First-principles data

* a-In-Ga-O (cation ratio In:Ga = 2:1), O atom (bonded to 3 In and 1 Ga; 3.20 Å from the defect) at an O vacancy with one H 4.4 Å away (charge +1; as H on metal; the missing O was bonded to 1 In and 2 Ga; the metals nearest to the vacant site are Ga at 2.1 Å, Ga at 2.5 Å, In at 2.7 Å, In at 3.1 Å and Ga at 3.2 Å): r2SCAN (remark: such values missed their lab check; a learned potential made the glass) quadrupole coupling C_Q of ¹⁷O -3.00 MHz, field-gradient asymmetry η 0.51